First-principles data

SCAN predicts that GaSb3N3As (space group P3m1) has a V/N of 19.6 Å³ per atom.

HSEsol gives ZrRh5 (space group P2/m, no. 10) a V/N of 14.2 Å³ per atom.

PET-OMAD-S (machine-learned potential) gives Ta4TiW5 (space group P4/mmm) a V/N of 16.3 Å³ per atom.

GGA-PBEsol gives MgCdPb2P4 (space group I-4, no. 82) a V/N of 26.4 Å³ per atom.